Computed values

r²SCAN run on diamond cubic Si [Fd-3m], interstitial Be, charge +2, Td symmetry, atom: the defect's Be, with 10 Si as neighbours finished: on-site IFC along the stiffest principal axis (rest of the lattice fixed) = 1.85 eV/Å², second-largest eigenvalue of the single-atom Hessian (all other atoms frozen) = 1.82 eV/Å², lowest eigenvalue of the single-atom Hessian (all other atoms frozen) = 1.80 eV/Å²